Calculated properties

When vacancy-ordered double perovskite K2PdCl6 (space group Fm-3m) is calculated with hybrid DFT (HSE06), the computed energy band gap is 2.1 eV. When Ba3CaMn3O9 (space group P-6m2) is calculated with r²SCAN+U, the volume per atom is 14 Å³ per atom. When Ta3Pt (space group Pm-3n) is calculated with DFT (r2SCAN), the E_form is -0.5 eV/atom. We ran DFT (r2SCAN) on NiPtZn2 (space group P4/mmm) and found that its compression modulus is 182 GPa. When BaMg2(PO4)2 (space group P321, no. 150) is calculated with DFT (r2SCAN), the volume per atom is 15 Å³ per atom. We ran G0W0@r²SCAN, before the exciton on Li4VO4F (space group P21, no. 4) and found that its computed G0W0 band gap without excitonic effects is 7.26 eV. We ran DFT-PBE on ErRh2Si (space group Cmcm, no. 63) and found that its compression modulus is 148 GPa. We ran DFT (r2SCAN) on TlSnS2 (space group R-3) and found that its volumetric mass density is 6.41 g/cm^3, its energy above the convex hull of competing phases is 61 meV per atom, its E_coh is 3.25 eV/atom and its density of states at the Fermi level is 0.35 per eV per atom. We ran DFT-PBE on Li6Sc3Si5 (space group Immm, no. 71) and found that its volumetric mass density is 2.33 g/cm^3, its energy above the convex hull of competing phases is 124 meV per atom, its E_coh is 3.59 eV/atom and its density of states at the Fermi level is 0.35 per eV per atom. When NaPbBrF2 (space group Cmcm, no. 63) is calculated with r²SCAN+rVV10, the volume per atom is 20 Å³ per atom. When LiSc2SbO6 (space group Pmn21, no. 31) is calculated with DFT (r2SCAN), the volumetric mass density is 4.48 g/cm^3, the energy above the convex hull of competing phases is -5 meV per atom and the E_coh is 5.78 eV/atom. When TaPt (space group P4/mmm, no. 123) is calculated with DFT-PBE, the volume per atom is 16 Å³ per atom. We ran DD-r²SCANH with spin-orbit coupling on Ba2LaBiO6 (space group Fm-3m, no. 225) and found that its Eg^dir − Eg (DD-r2SCANH) is 0.43 eV. When NdSBr (space group P21/c, no. 14) is calculated with hybrid DFT (HSE06) (remark: 4f levels left out), the computed energy band gap is 3.5 eV. When NbBr4 (space group Cc, no. 9) is calculated with hybrid DFT (HSE06), the computed energy band gap is 1.2 eV. We ran DFT (r2SCAN) on stannite Cu2MgSnS4 and found that its volumetric mass density is 4.01 g/cm^3, its energy above the convex hull of competing phases is 19 meV per atom and its E_coh is 3.80 eV/atom. When Ca3Ni4Si8 (space group I4/mmm, no. 139) is calculated with DFT-PBE, the E_form is -0.5 eV/atom. We ran DFT (r2SCAN) on YScNb2N4 (space group P-3m1) and found that its magnetic moment per atom is 0.0 μB/atom. When LiCrS2 (space group R-3m) is calculated with DFT (r2SCAN), the shear modulus G is 44 GPa and the Young's modulus is 108 GPa. We ran r²SCAN+U on Li3Ag2FeCl8 (space group C2/m) and found that its volume per atom is 21 Å³ per atom. When ThNCl (space group P4/nmm, no. 129) is calculated with HSE06+D3, the magnetic moment per atom is 0.0 μB/atom. We ran DFT-PBE on LiMnBi (space group P4/nmm, no. 129) and found that its magnetic moment per atom is 0.0 μB/atom. When YCd4O(BO3)3 (space group Cm) is calculated with hybrid DFT (HSE06), the computed energy band gap is 3.8 eV. We ran rev-vdW-DF2 on TaI2Br3 (space group Pmmn, no. 59) (remark: the crystal is unstable) and found that its ΔE for release of solid I is -0.26 eV per I atom.